Computed values

- Cu2CdIn2Se5 (Cm), -0.8% biaxial strain in the (001) plane: PBEsol ΔE vs. the undeformed cell 0.661 meV atom⁻¹, ⟨σ_∥⟩ (tension positive) -0.535 GPa
- Pt2Pd8MgInGe2 (I4/mmm), +3.6% biaxial strain in the (001) plane, other dimensions held: SevenNet-l3i5 (machine-learned potential) ΔE vs. the undeformed cell 36.57 meV atom⁻¹, ⟨σ_∥⟩ (tension positive) 9.008 GPa
- Mg2Pb3Se3S2 (Imm2), +0.75% uniaxial strain along [100]: SevenNet-0 (machine-learned potential) ΔE vs. the undeformed cell 0.278 meV atom⁻¹, σ (uniaxial, tension positive) 0.469 GPa
- InAl7N2P6 (Pmm2), -2.4% uniaxial strain along [010]: PBEsol ΔE vs. the undeformed cell 4.564 meV atom⁻¹, σ (uniaxial, tension positive) -3.390 GPa
- AgAuCl4 (C2/m), +4.5% uniaxial strain along [001]: rev-vdW-DF2 ΔE vs. the undeformed cell 3.745 meV atom⁻¹, σ (uniaxial, tension positive) 0.969 GPa
- HfCo4Ge6 (I-42m), +0.5% uniaxial strain along [110]: MACE-MPA-0 (machine-learned potential) ΔE vs. the undeformed cell 0.126 meV atom⁻¹, σ (uniaxial, tension positive) 0.582 GPa
- SnPt2S4Se2 (P3m1), +1.5% biaxial strain in the (0001) plane: rev-vdW-DF2 ΔE vs. the undeformed cell 4.714 meV atom⁻¹, ⟨σ_∥⟩ (tension positive) 2.449 GPa
- LiAgB2S4 (I-4), +2.25% shear strain between [110] and [001]: PBEsol ΔE vs. the undeformed cell 1.129 meV atom⁻¹, shear stress σ_s 1.071 GPa
- Ba3V2O8 (R-3m), +2% biaxial strain in the (0001) plane, other dimensions held: HSE06 (remark: doubtful: two programs disagree under PBEsol) ΔE vs. the undeformed cell 5.324 meV atom⁻¹
- Mn2B (Fddd), -1.5% biaxial strain in the (100) plane: MACE-MPA-0 (machine-learned potential) ΔE vs. the undeformed cell 5.988 meV atom⁻¹, ⟨σ_∥⟩ (tension positive) -7.444 GPa
- Li2HPS4 (P1), -3% uniaxial strain along [100]: r²SCAN ΔE vs. the undeformed cell 1.362 meV atom⁻¹, σ (uniaxial, tension positive) -0.689 GPa
- NiSi2 (Fm-3m), -1.5% biaxial strain in the (001) plane: SevenNet-l3i5 (machine-learned potential) ΔE vs. the undeformed cell 1.070 meV atom⁻¹, ⟨σ_∥⟩ (tension positive) -0.828 GPa